First-principles data

PtHgPb4 [I422] | SevenNet-0 (machine-learned potential) | lowest optical phonon at the zone centre (negative if imaginary) -30.42 cm⁻¹
Na4SrSe2I2 [P4/mmm, no. 123] | HSE06@PBE | calculated smallest direct gap 3.090 eV